Calculated properties

We ran r2SCAN-D4/SMD//B3LYP-D4 on the aqueous process yielding Si(CH$_3$)$_3$(OP(O)(OH)$_2$) + SiH$_3$(NH$_2$) from Si(CH$_3$)$_3$(NHSiH$_3$) + H$_3$PO$_4$ (1 M in pure H2O, no dissociation, no explicit solvent waters) (remark: checked against only a few measurements) and found that its Gibbs energy of reaction at 25 °C is -49.7 kJ/mol.